Task: estimate the r2SCAN result for InCdAgS₃ [R3m].
Answer: electronic permittivity by r2SCAN 7.34

Q: What does VASP (PBEsol with hybrid band edges) give for a sample of SnS grown at 350 °C (anion share 1) with 10^16.5 Na and 10^19.4 Pb dopant atoms per cubic centimeter?
A: The log10 of the holes per cm³ is 18.61, the acceptor level is 0.00140 eV, the log10 of the solubility per cm³ is 19.87 and the supersaturation is -0.277 eV.

Q: What does r2SCAN give for the (11-1) surface of LiBa2Pt2 [C2/c]?
A: The work function is 2.4 eV.

Task: estimate the r²SCAN+U, at the ground state's structure result for SrHBr [P4/nmm].
Answer: estimated depth of Eu²⁺'s 5d level below the conduction band 0.48 eV

Q: What does r2SCAN give for Al₂CdS₄ [P2₁]?
A: The net moment is 0.0 μB per atom.

Task: estimate the r²SCAN+rVV10 result for the (001) surface of KMgP [P4/nmm].
Answer: ionization potential 2.1 eV

Task: estimate the VASP (PBEsol with hybrid band edges) result for SnSe doped to 10^19.6 cm⁻³ with sodium and grown at 500 °C with the anion chemical potential a fraction 1 of the way from the anion-poor to the anion-rich limit.
Answer: log10 of the holes per cm³ 19.61, log10 of the solubility per cm³ 20.05 and supersaturation -0.161 eV

Q: What does PBE give for Ti₄N₅ [C2/m]?
A: The energy of formation is -1.5 eV per atom.